Computed values

When ScNi₆AsP₃ (#187) (+2.4% [0001] uniaxial strain, lateral dimensions fixed) is calculated with DFT-PBE, the nearest-neighbor distance averaged over all atoms is 2.332 angstrom, the shortest Ni–neighbor distance in the first coordination shell is 2.202 angstrom and the largest Ni–ligand distance in the first coordination shell is 2.797 angstrom.
We ran EAM (force field) on CuMg (#221) and found that its average volume per atom is 17.2 A^3/atom.
When Al6PAs3Sb2 (P3m1) (at 4 GPa) is calculated with DFT-PBE, the dilatation ΔV/V is -5.618 %.
We ran DFT-PBE on Ca₂TiNbO₆ (#123) (remark: doubtful: the k-mesh, or the interpolation on it, may be too coarse) and found that its electronic density of states near the Fermi level (within about 0.2 eV) is 0.189 states/eV per atom.
We ran PET-OMAD-S (machine-learned potential) on CdHgZn2Se4 (P3m1) (P3m1 order with 10% unlike pairs) and found that its formation energy from the elements is -0.50 eV/atom.
We ran PBE+D3(BJ) on SnSSe (#8) (ε_biax = -1.2% in the (100) plane) and found that its largest Sn–ligand distance in the first coordination shell is 2.725 angstrom and its relative change in the (100) interplanar spacing is 1.123 %.
When MgCd₃Te₄ (#38) is calculated with HSE06@PBE, the computed minimum direct band gap is 1.629 eV.
We ran DFT-r2SCAN on Pd₂AuAg (#225) (remark: doubtful) and found that its electronic density of states near the Fermi level (within about 0.2 eV) is 0.430 states/eV per atom and its mean Fermi speed is 3.389 10⁵ m/s.
We ran DFT-PBE on dicobalt silicide (#225) (spins antiparallel between neighbouring (001) planes) and found that its unit-cell edge length a is 5.270 angstrom, its density ρ is 6.625 g/cm3 and its nearest-neighbor distance averaged over all atoms is 2.282 angstrom. In the lab, Co2Si (C37, Pnma) shows a density of 7.28 g/cm³.
We ran PET-OMat-S (machine-learned potential) on Ti₅Nb₂N₇ (#12) and found that its G_VRH is 140.7 GPa and its E_VRH is 360.5 GPa.
When PZT 60/40 (#8) (+2% [100] uniaxial strain, lateral dimensions fixed) is calculated with DFT-PBEsol, the computed band-gap energy is 2.65 eV.
When InGa2Bi3 (P3m1) is calculated with DFT (LDA) (remark: doubtful: it includes the strain energy of another functional's geometry), the formation energy from the elements is 0.07 eV/atom.
We ran DFT (LDA) on Ga₄TeSe₂S (#156) and found that its average volume per atom is 24.0 A^3/atom.
We ran PET-MAD-S 1.6+D3(BJ) (machine-learned potential) on Ga₄SeS₃ (#156) (ε_biax = +0.8% in the (0001) plane) and found that its average volume per atom is 22.4 A^3/atom.
We ran rSCAN on Ge₃Hf₃N₈ (#174) (remark: doubtful: it includes the strain energy of another functional's geometry) and found that its formation energy from the elements is -0.84 eV/atom.
We ran PET-MAD-S 1.6+D3(BJ) (machine-learned potential) on InAl₂F₉ (#123) and found that its elastic stiffness c44 is 24.56 GPa, its polycrystalline Poisson's ratio ν (Hill average) is 0.305, its polycrystalline P-wave velocity is 7.459 km s⁻¹, its v_t (polycrystal) is 3.954 km s⁻¹ and its elastic-constant Debye temperature T_D is 547.1 K.
We ran DFT-PBE on La2YLuO6 (Pm) and found that its computed band-gap energy is 4.08 eV.
When Na₄Br₃Cl (#221) (at p = 2 GPa) is calculated with DFT-HSE06, the computed minimum direct band gap is 5.776 eV.
When SnSiO₄ (#3) is calculated with DFT-r2SCAN, the computed minimum direct band gap is 3.357 eV.
When WZ aluminum arsenide is calculated with HSE06@PBE, the computed band-gap energy is 2.38 eV. When AlAs (F-43m) is measured, the band gap is 2.17 eV (indirect, approximate).
When zirconia (#29) (ε_biax = -3% in the (001) plane) is calculated with WC, the m_e* is 1.07 m_0.
We ran DFT-PBEsol on Ti₂TaNbCo₈ (#160) and found that its formation energy from the elements is -0.29 eV/atom.
When CO2 (P42/mnm) (at 9 GPa) is calculated with DFT-PBEsol, the computed band-gap energy is 1.15 eV.
We ran PBE+U on Ca2VRuO6 (P21/c) and found that its formation energy from the elements is -2.60 eV/atom.
We ran PBE+D3(BJ) on Zn2PCl (P3m1) (+3% biaxial strain in the (0001) plane) and found that its strain-induced change in total energy is 15.93 meV per atom and its mean in-plane normal stress in the tension-positive convention is 3.599 GPa.
We ran DFT-r2SCAN on ReGa2 (P63/mmc) and found that its electronic density of states near the Fermi level (within about 0.2 eV) is 0.333 states/eV per atom.
We ran optB88-vdW on tungsten dinitride (#187) (-1% [11̄00] uniaxial strain) and found that its strain-induced change in total energy is 1.556 meV per atom and its uniaxial stress σ (positive in tension) is -5.175 GPa.
When Au₂GaAlS₄ (#82) is calculated with HSE06@PBE, the computed band-gap energy is 1.19 eV.
We ran HSE06@PBE on orthorhombic perovskite barium metaplumbate (-0.5% [100] uniaxial strain) and found that its computed minimum direct band gap is 0.501 eV.
We ran PET-OMat-S (machine-learned potential) on nickel oxide (#166) (+1% [112̄0] uniaxial strain) and found that its strain-induced change in total energy is 0.607 meV per atom and its uniaxial stress σ (positive in tension) is 2.135 GPa.
When Pb2TiTaO6 (P4/mmm) (+0.5% uniaxial strain along [100]) is calculated with DFT-PBEsol (remark: doubtful), the highest spin moment of any atom is 0.345 μB.
We ran SevenNet-0+D3(BJ) (machine-learned potential) on Mg₂Sn₃O₅ (#160) and found that its formation energy from the elements is -1.64 eV/atom.